First-principles data

Q: What does PBEsol give for B4N3As in Amm2?
A: The formation energy is -0.34 eV/atom.

Task: estimate the HSE06+D3 result for Kr in R-3m (remark: doubtful: two programs disagree under rev-vdW-DF2).
Answer: mean nearest-neighbour (NN) spacing 4.285 angstrom, unit-cell edge length c 31.50 angstrom and shortest Kr–X distance (X any atom) 4.284 angstrom

Q: What does HSE06@PBE give for Ca2BiSbO6 in C2/m?
A: The calculated bandgap is 3.29 eV.

Q: What does SevenNet-0 (machine-learned potential) give for MgSnN2 in R-3m?
A: The elastic stiffness constant C44 is 29.89 GPa, the Hill-averaged Poisson ratio is 0.390, the isotropic aggregate V_P is 6.416 km s⁻¹, the isotropic aggregate V_S is 2.729 km s⁻¹ and the elastic Debye temperature θ_D is 404.3 K.

Q: What does MS-PBEl give for Sr2NaAuO4 in P4/mmm?
A: The volume is 15.3 Å³/atom.

Q: What does r2SCAN give for Cs3Rb2CuSbAs in R3m?
A: The average electron effective mass is 0.23 m₀.

Q: What does r2SCAN give for HfCuPb in Pnma (+2% biaxial strain in the (100) plane, other dimensions held)?
A: The mean nearest-neighbour (NN) spacing is 2.715 angstrom, the shortest Hf–neighbor distance in the first coordination shell is 2.799 angstrom and the maximum first-shell bond length around hafnium is 3.405 angstrom.

Q: What does PBEsol give for ScInO3 in P63/mmc?
A: The cell parameter a is 3.431 angstrom, the unit-cell edge length c is 12.54 angstrom, the crystallographic density D_x is 5.399 g/cc and the mean nearest-neighbour (NN) spacing is 2.082 angstrom.

Q: What does MACE-MPA-0 (machine-learned potential) give for Hg3Zn5S6Te2 in P3m1?
A: The volume is 25.0 Å³/atom.

Task: estimate the PBEsol result for RbK4CuAs2 in R-3m (remark: doubtful).
Answer: static dielectric constant ε_0 15.2

Q: What does PBEsol+DMFT give for Fe3Al in I4/mmm (-3% biaxial strain in the (001) plane, other dimensions held)?
A: The largest long-lived d-shell local moment in the paramagnetic state is 2.092 μB and the largest equal-time local magnetic moment of any d shell is 2.455 μB.

Task: estimate the PBEsol result for ZrAuSn in Pnma.
Answer: formation energy -0.53 eV/atom

Task: estimate the PET-OMat-S (machine-learned potential) result for TiV3Mo8 in P-4m2.
Answer: volume 16.4 Å³/atom

Task: estimate the LDA result for TaPt3Se8 in C2/m (at 4 GPa).
Answer: calculated bandgap 0.00 eV

Task: estimate the HSE06 result for Ba3LaZn4 in P4/mmm (remark: doubtful: it includes the strain energy of another functional's geometry).
Answer: formation energy -0.19 eV/atom

Task: estimate the r2SCAN result for PtZn2Ga in P63/mmc.
Answer: formation energy -0.46 eV/atom